Calculated properties

Formula	Space group	System	Method	Remark	Ionization energy [eV]
(100)-oriented In2AlSb2As surface	Imm2	8.8 Å thin film	HSE06	-	5.08
ordered InAlSe1.5Te1.5	-	nanosheet	PBE	doubtful	5.36
(110)-oriented rock-salt CaSe surface	Fm-3m	12.5 Å thin film	MS2	-	4.52
(11-20)-oriented ordered Mg0.4Cd0.4Hg0.2S surface	R3m	8.2 Å thin film	PBE+D3	-	5.85